Q: What does r2SCAN ΔSCF on r2SCAN+rVV10 geometries give for a surface Ru atom (bonded to 9 Ru, and to Si of the adsorbate; level with the adsorbate-free surface's top heavy atom) beside reacted SiCl4 (split into Cl3Si (on Ru) and Cl (on Ru)) on clean Ru(0001) surface (surface coverage 0.99 nm⁻²) (remark: its lab check passed, but had no case like this; other products may be lower)?
A: The Fermi-referenced Ru 3d5/2 XPS binding energy calibrated to a single measured peak is 279.61 eV, the Ru 3d5/2 chemical shift referenced to the substrate's own Ru 3d5/2 line is -0.38 eV, the initial-state contribution to the Ru 3d5/2 core-level shift relative to the substrate peak is -0.44 eV and the final-state component of the Ru 3d5/2 CLS (referenced to the substrate line) is 0.06 eV.